DFT results

1. orthorhombic FeSbO<sub>3</sub> (space group Pnma, orthorhombic): r²SCAN+U formation enthalpy -1.42 eV atom⁻¹
2. tetragonal AgZn<sub>2</sub>InSe<sub>4</sub> (space group I-4, tetragonal): r²SCAN+rVV10 bulk elastic modulus 61 GPa
3. tetragonal CaBiSiS<sub>4</sub> (space group P4/nnc, tetragonal): DFT-r2SCAN static relative permittivity 14.9
4. hexagonal LiMo<sub>2</sub>N<sub>3</sub> (space group P6<sub>3</sub>/mcm, hexagonal): a learned potential, on a structure that the potential relaxed and DFT didn't mean atomic volume of the structure optimised with a machine-learned potential and not with DFT 9.26 A^3/atom, E<sub>f</sub> (MLIP energy and geometry, not DFT-relaxed) -0.635 eV atom⁻¹, ML-potential decomposition energy (negative if stable, structure relaxed by the potential and not by DFT) -95 meV per atom